Simulation summary

Ga₂PSb (P4̄m2), +3% biaxial strain in the (001) plane
functional: PBEsol
remark: without LO-TO splitting
highest phonon wavenumber at q = 0 (without LO–TO splitting): 304 cm⁻¹

CdZnSSe (P3m1), on the lattice of HgZnSSe
functional: CHGNet 0.3.0+D3(BJ) (machine-learned potential)
remark: without LO-TO splitting
highest phonon wavenumber at q = 0 (without LO–TO splitting): 245 cm⁻¹

marcasite-type iron diselenide
functional: r2SCAN
remark: without LO-TO splitting
highest phonon wavenumber at q = 0 (without LO–TO splitting): 318 cm⁻¹

TaGe (F4̄3m)
functional: SCAN
remark: without LO-TO splitting
highest phonon wavenumber at q = 0 (without LO–TO splitting): 250 cm⁻¹

HfZr3O8 (Pmm2), +1% biaxial strain in the (010) plane
functional: PET-OMat-S (machine-learned potential)
remark: without LO-TO splitting
highest phonon wavenumber at q = 0 (without LO–TO splitting): 688 cm⁻¹

Mg4SiGe (R-3m), +0.8% biaxial strain in the (0001) plane
functional: PBE
remark: without LO-TO splitting
highest phonon wavenumber at q = 0 (without LO–TO splitting): 279 cm⁻¹

EuLi2Ag3 (Cmmm)
functional: SevenNet-0 (machine-learned potential)
remark: without LO-TO splitting
highest phonon wavenumber at q = 0 (without LO–TO splitting): 378 cm⁻¹

1T-SnSe2 (P-3m1)
functional: PET-MAD-S 1.6+D3(BJ) (machine-learned potential)
remark: without LO-TO splitting
highest phonon wavenumber at q = 0 (without LO–TO splitting): 252 cm⁻¹